Relaxed structures from a DFT study of P on Nb's site at the 1/2⟨111⟩ screw dislocation in Nb (Im-3m)

They can include metastable forms and reference structures, such as a clean host or a free molecule. Learned potentials proposed many of the starting structures, and made any amorphous part.

The defect in the dipole's cell (Nb404P), relaxed in PBEsol with the first 222 atoms held:
405
Lattice="20.0833 -20.8592 1.4861 20.0833 20.8592 -1.4861 0 0 8.5031" pbc="T T T"
Nb 20.99 17.399 -1.175
Nb 11.526 10.426 -0.655
Nb 15.645 8.146 -0.403
Nb 15.648 12.7 -0.422
Nb 23.69 12.772 -0.394
Nb 19.711 10.424 -0.332
Nb 19.703 15.042 -0.294
Nb 15.62 3.591 -0.241
Nb 6.013 5.881 -0.106
Nb 19.572 19.676 -0.13
Nb 15.473 -1.025 0.122
Nb 10.142 3.651 0.221
Nb 10.147 8.156 0.206
Nb 4.822 -1.022 0.353
Nb 26.31 12.783 0.428
Nb 14.277 5.873 0.534
Nb 14.278 10.423 0.451
Nb 11.457 -8.085 0.644
Nb 11.462 -3.385 0.558
Nb 18.362 8.129 0.621
Nb 18.365 12.718 0.604
Nb 22.359 15.099 0.624
Nb 8.775 1.329 0.714
Nb 4.669 3.598 0.686
Nb 18.322 17.317 0.713
Nb 7.535 -5.726 0.917
Nb 14.212 1.311 0.86
Nb 8.76 5.883 1.038
Nb 18.024 -5.757 1.225
Nb 3.562 -3.392 1.203
Nb 7.447 -1.036 1.178
Nb 18.022 -15.104 1.255
Nb 22.016 -12.722 1.275
Nb 18.009 -10.43 1.293
Nb 14.088 -3.372 1.294
Nb 12.903 8.155 1.34
Nb 26.103 -10.428 1.428
Nb 14.072 -8.076 1.438
Nb 3.401 1.272 1.47
Nb 12.898 3.611 1.486
Nb 17.011 10.423 1.508
Nb 24.991 15.132 1.475
Nb 17.003 5.857 1.586
Nb 21.047 12.747 1.558
Nb 17.01 14.989 1.551
Nb 10.148 -5.739 1.67
Nb 10.145 -1.034 1.655
Nb 20.99 17.399 1.659
Nb 7.389 3.617 1.793
Nb 20.809 -19.681 2.008
Nb 6.207 -3.37 2.03
Nb 16.736 -3.391 2.119
Nb 12.847 -1.041 2.131
Nb 20.678 -15.047 2.173
Nb 20.67 -10.429 2.211
Nb 11.53 5.879 2.225
Nb 11.526 10.426 2.18
Nb 16.691 -12.777 2.273
Nb 24.733 -12.705 2.3
Nb 16.692 -8.084 2.259
Nb 2.158 -1.094 2.29
Nb 12.761 -5.727 2.421
Nb 6.077 1.315 2.434
Nb 15.645 8.146 2.431
Nb 15.648 12.7 2.413
Nb 23.69 12.772 2.44
Nb 28.855 -10.43 2.534
Nb 19.711 10.424 2.502
Nb 19.703 15.042 2.541
Nb 11.511 1.324 2.578
Nb 15.62 3.591 2.593
Nb 8.84 -8.084 2.707
Nb 6.013 5.881 2.729
Nb 19.572 19.676 2.705
Nb 8.831 -3.384 2.768
Nb 15.473 -1.025 2.956
Nb 10.147 8.156 3.04
Nb 19.392 -17.403 3.054
Nb 19.336 -8.107 3.14
Nb 10.142 3.651 3.055
Nb 23.371 -14.994 3.162
Nb 19.334 -12.752 3.156
Nb 23.37 -10.428 3.205
Nb 15.388 -5.726 3.211
Nb 4.822 -1.022 3.187
Nb 15.38 -10.431 3.275
Nb 14.278 10.423 3.285
Nb 26.31 12.783 3.262
Nb 27.473 -12.699 3.39
Nb 11.462 -3.385 3.392
Nb 14.277 5.873 3.369
Nb 18.365 12.718 3.439
Nb 11.457 -8.085 3.478
Nb 8.775 1.329 3.548
Nb 4.669 3.598 3.52
Nb 18.362 8.129 3.456
Nb 22.359 15.099 3.459
Nb 18.322 17.317 3.547
Nb 14.212 1.311 3.694
Nb 7.535 -5.726 3.752
Nb 8.76 5.883 3.872
Nb 22.059 -17.322 4
Nb 3.562 -3.392 4.038
Nb 7.447 -1.036 4.012
Nb 18.022 -15.104 4.089
Nb 22.016 -12.722 4.109
Nb 18.009 -10.43 4.128
Nb 18.024 -5.757 4.059
Nb 14.088 -3.372 4.128
Nb 12.903 8.155 4.175
Nb 26.103 -10.428 4.262
Nb 14.072 -8.076 4.272
Nb 3.401 1.272 4.305
Nb 12.898 3.611 4.321
Nb 17.011 10.423 4.342
Nb 24.991 15.132 4.309
Nb 17.003 5.857 4.421
Nb 21.047 12.747 4.392
Nb 17.01 14.989 4.386
Nb 10.148 -5.739 4.504
Nb 10.145 -1.034 4.489
Nb 20.99 17.399 4.494
Nb 7.389 3.617 4.627
Nb 20.809 -19.681 4.843
Nb 6.207 -3.37 4.864
Nb 20.678 -15.047 5.007
Nb 20.67 -10.429 5.046
Nb 16.736 -3.391 4.953
Nb 12.847 -1.041 4.966
Nb 11.526 10.426 5.014
Nb 16.691 -12.777 5.107
Nb 24.733 -12.705 5.135
Nb 16.692 -8.084 5.093
Nb 2.158 -1.094 5.124
Nb 11.53 5.879 5.059
Nb 15.648 12.7 5.247
Nb 12.761 -5.727 5.255
Nb 6.077 1.315 5.268
Nb 15.645 8.146 5.265
Nb 19.711 10.424 5.336
Nb 23.69 12.772 5.275
Nb 28.855 -10.43 5.368
Nb 11.511 1.324 5.412
Nb 15.62 3.591 5.428
Nb 19.703 15.042 5.375
Nb 8.84 -8.084 5.541
Nb 19.572 19.676 5.539
Nb 8.831 -3.384 5.602
Nb 6.013 5.881 5.563
Nb 15.473 -1.025 5.79
Nb 19.392 -17.404 5.888
Nb 10.142 3.651 5.89
Nb 10.147 8.156 5.874
Nb 23.371 -14.994 5.996
Nb 19.334 -12.752 5.99
Nb 23.37 -10.427 6.039
Nb 19.336 -8.107 5.975
Nb 15.388 -5.726 6.045
Nb 4.822 -1.022 6.022
Nb 15.38 -10.431 6.11
Nb 14.278 10.423 6.12
Nb 26.31 12.783 6.096
Nb 27.473 -12.699 6.225
Nb 11.462 -3.385 6.226
Nb 14.277 5.873 6.203
Nb 11.457 -8.085 6.313
Nb 18.362 8.129 6.29
Nb 18.365 12.718 6.273
Nb 22.359 15.099 6.293
Nb 8.775 1.329 6.382
Nb 4.669 3.598 6.355
Nb 18.322 17.317 6.382
Nb 14.212 1.311 6.529
Nb 7.535 -5.726 6.586
Nb 8.76 5.883 6.706
Nb 22.059 -17.322 6.834
Nb 7.447 -1.036 6.847
Nb 18.022 -15.104 6.923
Nb 22.016 -12.722 6.943
Nb 18.024 -5.757 6.894
Nb 3.562 -3.392 6.872
Nb 18.009 -10.43 6.962
Nb 14.088 -3.372 6.962
Nb 12.903 8.155 7.009
Nb 26.103 -10.428 7.097
Nb 14.072 -8.075 7.106
Nb 3.401 1.272 7.139
Nb 24.991 15.132 7.143
Nb 12.898 3.611 7.155
Nb 17.011 10.423 7.177
Nb 21.047 12.747 7.226
Nb 17.01 14.989 7.22
Nb 10.148 -5.739 7.339
Nb 10.145 -1.034 7.324
Nb 17.003 5.857 7.255
Nb 7.389 3.617 7.461
Nb 20.809 -19.681 7.677
Nb 6.207 -3.37 7.699
Nb 20.678 -15.047 7.841
Nb 16.736 -3.391 7.787
Nb 12.847 -1.041 7.8
Nb 16.691 -12.777 7.942
Nb 20.67 -10.429 7.88
Nb 16.692 -8.084 7.927
Nb 11.53 5.879 7.894
Nb 24.733 -12.705 7.969
Nb 2.158 -1.094 7.958
Nb 12.761 -5.727 8.089
Nb 6.077 1.315 8.103
Nb 28.855 -10.43 8.202
Nb 11.511 1.324 8.247
Nb 8.84 -8.084 8.375
Nb 8.831 -3.384 8.437
Nb 19.392 -17.403 8.723
Nb 23.371 -14.994 8.831
Nb 19.334 -12.752 8.824
Nb 19.336 -8.107 8.809
Nb 15.38 -10.431 8.944
Nb 23.37 -10.427 8.874
Nb 15.388 -5.726 8.88
Nb 27.473 -12.699 9.059
Nb 22.059 -17.322 9.669
Nb 27.621 10.42 -0.592
Nb 23.688 8.085 -0.385
Nb 19.695 5.809 -0.263
Nb 23.621 3.401 -0.242
Nb 34.158 3.356 -0.167
Nb 19.564 1.173 -0.065
Nb 30.095 1.029 0.092
Nb 30.193 5.679 0.18
Nb 27.499 -3.571 0.432
Nb 36.979 -1.271 0.405
Nb 26.309 8.068 0.444
Nb 26.243 3.362 0.577
Nb 22.374 10.427 0.587
Nb 32.912 1.021 0.682
Nb 36.815 3.388 0.67
Nb 22.352 5.756 0.654
Nb 18.312 3.532 0.763
Nb 31.618 -5.887 0.855
Nb 22.246 1.09 0.854
Nb 32.82 5.697 0.944
Nb 18.138 -1.099 1.015
Nb 22.083 -3.524 1.124
Nb 26.213 -1.263 1.071
Nb 35.717 -3.601 1.192
Nb 31.602 -1.29 1.157
Nb 28.921 8.05 1.224
Nb 22.024 -8.126 1.264
Nb 28.86 3.296 1.257
Nb 12.905 12.695 1.323
Nb 14.061 -12.798 1.444
Nb 26.106 -5.849 1.361
Nb 25.007 10.425 1.438
Nb 35.555 1.021 1.514
Nb 24.978 5.744 1.514
Nb 21.043 8.104 1.572
Nb 10.149 -10.442 1.677
Nb 30.228 -8.16 1.679
Nb 30.265 -3.666 1.678
Nb 20.983 3.45 1.7
Nb 24.909 1.047 1.751
Nb 16.89 1.266 1.821
Nb 20.817 -1.183 1.942
Nb 31.514 3.35 1.902
Nb 34.367 -5.884 1.987
Nb 31.53 8.056 1.993
Nb 20.692 -5.808 2.147
Nb 24.772 -3.568 2.152
Nb 27.622 10.42 2.242
Nb 24.739 -8.139 2.289
Nb 28.954 -1.434 2.299
Nb 34.314 -1.319 2.271
Nb 27.605 5.665 2.276
Nb 38.224 1.092 2.42
Nb 12.761 -10.441 2.467
Nb 28.85 -5.883 2.509
Nb 27.587 0.97 2.473
Nb 23.691 8.081 2.458
Nb 23.651 3.387 2.595
Nb 19.696 5.808 2.572
Nb 34.169 3.362 2.663
Nb 19.57 1.17 2.764
Nb 33.003 -3.627 2.926
Nb 23.524 -1.243 2.89
Nb 30.271 1 2.944
Nb 19.403 -3.46 3.009
Nb 30.211 5.695 3.018
Nb 23.388 -5.842 3.142
Nb 15.38 -15.142 3.229
Nb 36.99 -1.273 3.238
Nb 27.489 -3.607 3.277
Nb 26.316 8.067 3.278
Nb 27.476 -8.155 3.381
Nb 26.294 3.333 3.419
Nb 22.373 10.428 3.421
Nb 32.932 1.022 3.506
Nb 36.822 3.392 3.503
Nb 22.354 5.752 3.489
Nb 18.315 3.53 3.596
Nb 31.623 -5.896 3.693
Nb 22.248 1.085 3.692
Nb 18.142 -1.098 3.848
Nb 32.829 5.705 3.78
Nb 26.225 -1.26 3.904
Nb 35.713 -3.604 4.027
Nb 22.089 -3.518 3.962
Nb 31.654 -1.357 4.01
Nb 22.023 -8.127 4.099
Nb 28.901 3.311 4.115
Nb 28.919 8.052 4.057
Nb 26.111 -5.854 4.198
Nb 12.905 12.693 4.16
Nb 14.062 -12.798 4.277
Nb 35.568 1.021 4.343
Nb 24.996 5.721 4.335
Nb 25.007 10.426 4.273
Nb 21.045 8.105 4.407
Nb 10.149 -10.446 4.509
Nb 30.23 -8.163 4.515
Nb 30.247 -3.649 4.522
Nb 20.986 3.454 4.532
Nb 24.942 1.04 4.592
Nb 16.89 1.266 4.654
Nb 31.544 3.376 4.736
Nb 34.372 -5.897 4.823
Nb 20.82 -1.19 4.773
Nb 31.531 8.063 4.829
Nb 20.695 -5.805 4.982
Nb 24.789 -3.551 4.983
Nb 24.739 -8.135 5.128
Nb 28.914 -1.337 5.087
Nb 34.315 -1.327 5.111
Nb 27.611 5.684 5.126
Nb 27.621 10.42 5.074
Nb 12.761 -10.439 5.301
Nb 28.851 -5.876 5.345
Nb 38.223 1.09 5.258
Nb 23.692 8.083 5.288
Nb 23.642 3.383 5.419
Nb 19.696 5.809 5.405
Nb 34.174 3.365 5.498
Nb 27.616 1.028 5.563
Nb 19.57 1.174 5.595
Nb 23.534 -1.231 5.742
Nb 30.372 1.011 5.733
Nb 32.998 -3.631 5.766
Nb 19.402 -3.461 5.842
Nb 30.216 5.715 5.852
Nb 23.396 -5.837 5.977
Nb 15.386 -15.138 6.067
Nb 27.494 -3.566 6.111
Nb 36.978 -1.276 6.075
Nb 26.31 8.066 6.111
Nb 27.477 -8.148 6.218
Nb 32.956 1.016 6.349
Nb 26.263 3.371 6.251
Nb 36.818 3.393 6.34
Nb 22.354 5.757 6.32
Nb 22.374 10.427 6.255
Nb 18.314 3.533 6.432
Nb 31.617 -5.885 6.523
Nb 22.211 1.09 6.51
Nb 32.824 5.706 6.617
Nb 18.143 -1.098 6.683
Nb 22.092 -3.521 6.794
Nb 26.213 -1.212 6.763
Nb 22.026 -8.125 6.933
Nb 35.714 -3.608 6.864
Nb 31.575 -1.343 6.866
Nb 28.893 3.318 6.946
Nb 28.921 8.06 6.896
Nb 26.112 -5.84 7.034
Nb 12.907 12.693 6.993
Nb 14.063 -12.796 7.115
Nb 25.006 10.429 7.106
Nb 35.557 1.02 7.182
Nb 24.99 5.719 7.175
Nb 21.043 8.106 7.239
Nb 10.15 -10.442 7.346
Nb 30.231 -8.156 7.349
Nb 30.24 -3.634 7.346
Nb 24.88 1.072 7.427
Nb 20.979 3.454 7.368
Nb 16.891 1.265 7.488
Nb 20.813 -1.183 7.608
Nb 31.519 3.347 7.579
Nb 34.365 -5.887 7.657
Nb 31.53 8.061 7.668
Nb 20.692 -5.807 7.815
Nb 24.79 -3.527 7.821
Nb 34.297 -1.321 7.95
Nb 28.808 -1.209 7.936
Nb 24.74 -8.136 7.96
Nb 27.59 5.703 7.96
Nb 12.762 -10.439 8.135
Nb 38.225 1.09 8.09
Nb 28.851 -5.863 8.175
P 27.365 1.094 8.282
Nb 32.99 -3.614 8.593
Nb 23.489 -1.235 8.562
Nb 19.402 -3.459 8.676
Nb 23.389 -5.84 8.805
Nb 15.382 -15.139 8.902
Nb 27.475 -8.151 9.048

The defect in the dipole's cell (Nb404P), relaxed in PBEsol with the first 222 atoms held:
405
Lattice="20.0833 -20.8592 1.4861 20.0833 20.8592 -1.4861 0 0 8.5031" pbc="T T T"
Nb 20.99 17.399 -1.175
Nb 11.526 10.426 -0.655
Nb 15.645 8.146 -0.403
Nb 15.648 12.7 -0.422
Nb 19.699 5.807 -0.261
Nb 19.711 10.424 -0.332
Nb 19.703 15.042 -0.294
Nb 15.62 3.591 -0.241
Nb 19.57 1.177 -0.067
Nb 6.013 5.881 -0.106
Nb 19.572 19.676 -0.13
Nb 15.473 -1.025 0.122
Nb 10.142 3.651 0.221
Nb 10.147 8.156 0.206
Nb 27.484 -3.616 0.392
Nb 4.822 -1.022 0.353
Nb 14.277 5.873 0.534
Nb 14.278 10.423 0.451
Nb 18.362 8.129 0.621
Nb 18.365 12.718 0.604
Nb 22.359 15.099 0.624
Nb 8.775 1.329 0.714
Nb 4.669 3.598 0.686
Nb 18.322 17.317 0.713
Nb 31.622 -5.887 0.841
Nb 18.316 3.533 0.764
Nb 22.243 1.089 0.862
Nb 14.212 1.311 0.86
Nb 18.139 -1.093 1.017
Nb 8.76 5.883 1.038
Nb 22.065 -3.538 1.114
Nb 35.714 -3.602 1.193
Nb 3.562 -3.392 1.203
Nb 7.447 -1.036 1.178
Nb 22.019 -8.134 1.258
Nb 26.105 -5.878 1.344
Nb 12.903 8.155 1.34
Nb 12.908 12.694 1.323
Nb 26.103 -10.428 1.428
Nb 3.401 1.272 1.47
Nb 12.898 3.611 1.486
Nb 17.011 10.423 1.508
Nb 17.003 5.857 1.586
Nb 21.047 12.747 1.558
Nb 17.01 14.989 1.551
Nb 30.235 -8.16 1.673
Nb 30.24 -3.655 1.658
Nb 10.145 -1.034 1.655
Nb 20.987 3.453 1.705
Nb 20.99 17.399 1.659
Nb 16.892 1.268 1.823
Nb 7.389 3.617 1.793
Nb 20.811 -1.182 1.946
Nb 20.809 -19.681 2.008
Nb 34.369 -5.885 1.985
Nb 20.682 -5.812 2.14
Nb 24.762 -3.595 2.12
Nb 12.847 -1.041 2.131
Nb 11.53 5.879 2.225
Nb 11.526 10.426 2.18
Nb 24.733 -12.705 2.3
Nb 24.736 -8.151 2.282
Nb 2.158 -1.094 2.29
Nb 6.077 1.315 2.434
Nb 15.645 8.146 2.431
Nb 15.648 12.7 2.413
Nb 28.855 -10.43 2.534
Nb 28.852 -5.884 2.488
Nb 19.711 10.424 2.502
Nb 19.703 15.042 2.541
Nb 11.511 1.324 2.578
Nb 15.62 3.591 2.593
Nb 19.699 5.807 2.573
Nb 6.013 5.881 2.729
Nb 19.572 19.676 2.705
Nb 19.57 1.177 2.767
Nb 32.993 -3.622 2.92
Nb 23.49 -1.273 2.89
Nb 19.394 -3.457 3.008
Nb 15.473 -1.025 2.956
Nb 10.147 8.156 3.04
Nb 23.378 -5.862 3.127
Nb 10.142 3.651 3.055
Nb 23.371 -14.994 3.162
Nb 23.37 -10.428 3.205
Nb 27.484 -3.616 3.227
Nb 4.822 -1.022 3.187
Nb 14.278 10.423 3.285
Nb 27.473 -12.699 3.39
Nb 27.478 -8.159 3.373
Nb 14.277 5.873 3.369
Nb 18.365 12.718 3.439
Nb 8.775 1.329 3.548
Nb 4.669 3.598 3.52
Nb 18.362 8.129 3.456
Nb 22.359 15.099 3.459
Nb 18.322 17.317 3.547
Nb 18.316 3.533 3.599
Nb 31.622 -5.887 3.676
Nb 22.243 1.089 3.696
Nb 14.212 1.311 3.694
Nb 22.065 -3.538 3.949
Nb 18.139 -1.093 3.851
Nb 8.76 5.883 3.872
Nb 22.059 -17.322 4
Nb 35.714 -3.602 4.027
Nb 3.562 -3.392 4.038
Nb 7.447 -1.036 4.012
Nb 22.019 -8.134 4.092
Nb 26.105 -5.878 4.179
Nb 12.903 8.155 4.175
Nb 12.908 12.694 4.157
Nb 26.103 -10.428 4.262
Nb 3.401 1.272 4.305
Nb 12.898 3.611 4.321
Nb 17.011 10.423 4.342
Nb 17.003 5.857 4.421
Nb 21.047 12.747 4.392
Nb 17.01 14.989 4.386
Nb 30.235 -8.16 4.508
Nb 30.24 -3.655 4.492
Nb 10.145 -1.034 4.489
Nb 20.987 3.453 4.539
Nb 20.99 17.399 4.494
Nb 7.389 3.617 4.627
Nb 16.892 1.268 4.657
Nb 20.809 -19.681 4.843
Nb 34.369 -5.885 4.819
Nb 20.811 -1.182 4.78
Nb 20.682 -5.812 4.975
Nb 24.762 -3.596 4.954
Nb 12.847 -1.041 4.966
Nb 11.526 10.426 5.014
Nb 24.733 -12.705 5.135
Nb 24.736 -8.151 5.116
Nb 2.158 -1.094 5.124
Nb 11.53 5.879 5.059
Nb 15.648 12.7 5.247
Nb 28.852 -5.884 5.322
Nb 6.077 1.315 5.268
Nb 15.645 8.146 5.265
Nb 19.711 10.424 5.336
Nb 28.855 -10.43 5.368
Nb 11.511 1.324 5.412
Nb 15.62 3.591 5.428
Nb 19.699 5.807 5.407
Nb 19.703 15.042 5.375
Nb 19.572 19.676 5.539
Nb 19.57 1.177 5.602
Nb 6.013 5.881 5.563
Nb 23.49 -1.273 5.725
Nb 32.993 -3.622 5.755
Nb 19.394 -3.457 5.843
Nb 15.473 -1.025 5.79
Nb 10.142 3.651 5.89
Nb 10.147 8.156 5.874
Nb 23.371 -14.994 5.996
Nb 23.37 -10.427 6.039
Nb 23.378 -5.862 5.961
Nb 4.822 -1.022 6.022
Nb 27.484 -3.616 6.061
Nb 14.278 10.423 6.12
Nb 27.473 -12.699 6.225
Nb 27.478 -8.159 6.207
Nb 14.277 5.873 6.203
Nb 18.362 8.129 6.29
Nb 18.365 12.718 6.273
Nb 22.359 15.099 6.293
Nb 8.775 1.329 6.382
Nb 18.316 3.533 6.433
Nb 4.669 3.598 6.355
Nb 18.322 17.317 6.382
Nb 31.622 -5.887 6.51
Nb 22.243 1.089 6.53
Nb 14.212 1.311 6.529
Nb 18.139 -1.093 6.686
Nb 8.76 5.883 6.706
Nb 22.059 -17.322 6.834
Nb 22.065 -3.538 6.783
Nb 7.447 -1.036 6.847
Nb 22.019 -8.134 6.926
Nb 35.714 -3.602 6.861
Nb 3.562 -3.392 6.872
Nb 26.105 -5.878 7.013
Nb 12.903 8.155 7.009
Nb 12.908 12.694 6.991
Nb 26.103 -10.428 7.097
Nb 3.401 1.272 7.139
Nb 12.898 3.611 7.155
Nb 17.011 10.423 7.177
Nb 21.047 12.747 7.226
Nb 17.01 14.989 7.22
Nb 30.235 -8.16 7.342
Nb 30.24 -3.655 7.327
Nb 10.145 -1.034 7.324
Nb 17.003 5.857 7.255
Nb 20.987 3.453 7.373
Nb 16.892 1.268 7.491
Nb 7.389 3.617 7.461
Nb 20.811 -1.182 7.614
Nb 20.809 -19.681 7.677
Nb 34.369 -5.885 7.653
Nb 20.682 -5.812 7.809
Nb 24.762 -3.595 7.789
Nb 12.847 -1.041 7.8
Nb 11.53 5.879 7.894
Nb 24.733 -12.705 7.969
Nb 24.736 -8.151 7.951
Nb 2.158 -1.094 7.958
Nb 6.077 1.315 8.103
Nb 28.855 -10.43 8.202
Nb 28.852 -5.884 8.157
Nb 11.511 1.324 8.247
Nb 32.993 -3.622 8.589
Nb 23.49 -1.273 8.559
Nb 19.394 -3.457 8.677
Nb 23.371 -14.994 8.831
Nb 23.378 -5.862 8.795
Nb 23.37 -10.427 8.874
Nb 27.478 -8.159 9.042
Nb 27.473 -12.699 9.059
Nb 22.059 -17.322 9.669
Nb 27.623 10.414 -0.603
Nb 23.684 8.08 -0.382
Nb 23.693 12.774 -0.398
Nb 34.164 3.402 -0.152
Nb 30.241 1.05 0.229
Nb 30.233 5.783 0.19
Nb 36.977 -1.273 0.408
Nb 26.314 8.073 0.418
Nb 26.318 12.779 0.423
Nb 11.459 -8.119 0.643
Nb 11.462 -3.395 0.557
Nb 26.301 3.372 0.581
Nb 22.356 5.75 0.65
Nb 22.372 10.429 0.581
Nb 32.933 1.056 0.703
Nb 36.813 3.397 0.682
Nb 7.542 -5.734 0.914
Nb 32.83 5.775 0.939
Nb 26.173 -1.313 1.018
Nb 18.021 -5.76 1.226
Nb 31.605 -1.324 1.163
Nb 28.9 8.08 1.238
Nb 18.025 -15.102 1.266
Nb 22.018 -12.723 1.279
Nb 18.01 -10.431 1.304
Nb 14.086 -3.378 1.293
Nb 28.919 3.389 1.327
Nb 14.043 -12.784 1.447
Nb 14.058 -8.111 1.433
Nb 25.003 10.426 1.428
Nb 35.553 1.03 1.526
Nb 24.994 5.724 1.494
Nb 24.996 15.131 1.474
Nb 21.046 8.103 1.57
Nb 10.155 -10.493 1.66
Nb 10.15 -5.755 1.671
Nb 24.913 1.022 1.757
Nb 31.549 3.432 1.936
Nb 31.532 8.081 1.929
Nb 6.21 -3.373 2.031
Nb 16.734 -3.395 2.119
Nb 28.875 -1.319 2.128
Nb 20.68 -15.049 2.177
Nb 20.672 -10.428 2.216
Nb 27.628 10.42 2.23
Nb 16.717 -12.775 2.296
Nb 16.684 -8.094 2.264
Nb 34.3 -1.311 2.278
Nb 27.63 5.733 2.283
Nb 12.758 -5.749 2.419
Nb 38.219 1.092 2.424
Nb 23.684 8.08 2.447
Nb 23.693 12.774 2.437
Nb 12.753 -10.473 2.454
Nb 27.545 1.042 2.583
Nb 23.648 3.385 2.59
Nb 8.841 -8.09 2.708
Nb 34.168 3.39 2.684
Nb 8.834 -3.389 2.769
Nb 30.241 5.772 3.046
Nb 19.39 -17.403 3.06
Nb 19.335 -8.108 3.145
Nb 30.246 1.053 3.061
Nb 15.377 -15.11 3.243
Nb 19.334 -12.752 3.166
Nb 15.383 -5.738 3.21
Nb 36.977 -1.274 3.242
Nb 15.368 -10.452 3.281
Nb 26.301 8.072 3.269
Nb 26.317 12.773 3.259
Nb 11.461 -3.394 3.393
Nb 26.302 3.377 3.416
Nb 22.37 10.427 3.415
Nb 11.45 -8.132 3.466
Nb 32.93 1.057 3.535
Nb 36.814 3.398 3.514
Nb 22.355 5.752 3.483
Nb 7.541 -5.733 3.754
Nb 32.837 5.762 3.79
Nb 26.173 -1.313 3.852
Nb 31.605 -1.322 3.999
Nb 18.022 -15.105 4.102
Nb 22.019 -12.723 4.112
Nb 18.009 -10.427 4.14
Nb 18.02 -5.76 4.06
Nb 14.086 -3.379 4.126
Nb 28.939 8.083 4.061
Nb 28.928 3.404 4.157
Nb 14.052 -12.785 4.297
Nb 14.064 -8.095 4.272
Nb 24.99 5.719 4.327
Nb 25 10.428 4.263
Nb 24.997 15.128 4.309
Nb 35.555 1.025 4.359
Nb 21.042 8.103 4.405
Nb 10.157 -10.467 4.514
Nb 10.153 -5.756 4.505
Nb 24.914 1.024 4.591
Nb 31.555 3.431 4.791
Nb 6.21 -3.372 4.865
Nb 31.539 8.082 4.892
Nb 20.679 -15.048 5.013
Nb 16.734 -3.393 4.952
Nb 28.874 -1.316 4.961
Nb 16.695 -12.775 5.121
Nb 20.672 -10.428 5.052
Nb 16.686 -8.094 5.096
Nb 34.299 -1.314 5.113
Nb 27.634 5.748 5.126
Nb 27.63 10.404 5.074
Nb 12.754 -10.469 5.301
Nb 12.756 -5.745 5.253
Nb 38.22 1.09 5.259
Nb 23.691 8.08 5.281
Nb 23.693 12.77 5.27
Nb 27.544 1.05 5.416
Nb 23.647 3.388 5.424
Nb 8.848 -8.102 5.54
Nb 34.18 3.374 5.513
Nb 8.834 -3.391 5.604
Nb 19.389 -17.405 5.892
Nb 30.24 1.054 5.895
Nb 30.253 5.789 5.901
Nb 19.335 -12.752 6.001
Nb 19.334 -8.106 5.979
Nb 15.384 -5.733 6.043
Nb 15.377 -15.121 6.088
Nb 15.363 -10.443 6.125
Nb 36.976 -1.273 6.076
Nb 26.288 8.07 6.095
Nb 26.32 12.773 6.092
Nb 11.462 -3.395 6.226
Nb 26.304 3.377 6.25
Nb 11.463 -8.133 6.323
Nb 36.815 3.392 6.35
Nb 22.356 5.752 6.319
Nb 22.37 10.427 6.251
Nb 32.933 1.05 6.368
Nb 7.542 -5.737 6.587
Nb 32.852 5.761 6.645
Nb 26.173 -1.312 6.685
Nb 31.603 -1.322 6.832
Nb 18.021 -15.1 6.934
Nb 22.015 -12.723 6.947
Nb 18.021 -5.759 6.895
Nb 28.967 8.086 6.918
Nb 18.005 -10.432 6.973
Nb 14.086 -3.378 6.962
Nb 28.937 3.419 6.993
Nb 14.067 -12.787 7.136
Nb 14.075 -8.081 7.102
Nb 25.002 10.426 7.098
Nb 24.996 15.13 7.143
Nb 35.554 1.025 7.199
Nb 24.991 5.721 7.162
Nb 21.042 8.103 7.238
Nb 10.151 -5.761 7.34
Nb 10.164 -10.475 7.364
Nb 24.913 1.023 7.426
Nb 31.555 3.409 7.615
P 31.571 8.039 7.643
Nb 6.21 -3.374 7.699
Nb 20.679 -15.05 7.846
Nb 16.735 -3.395 7.786
Nb 28.874 -1.32 7.796
Nb 20.671 -10.426 7.885
Nb 16.685 -8.09 7.932
Nb 34.3 -1.314 7.948
Nb 16.681 -12.776 7.968
Nb 27.625 5.738 7.952
Nb 12.761 -5.744 8.087
Nb 38.221 1.09 8.093
Nb 12.76 -10.481 8.159
Nb 27.544 1.045 8.246
Nb 23.648 3.386 8.26
Nb 8.858 -8.12 8.38
Nb 8.835 -3.39 8.437
Nb 19.389 -17.404 8.727
Nb 19.339 -12.752 8.828
Nb 19.334 -8.107 8.813
Nb 15.39 -15.122 8.921
Nb 15.385 -5.734 8.883
Nb 15.376 -10.445 8.957
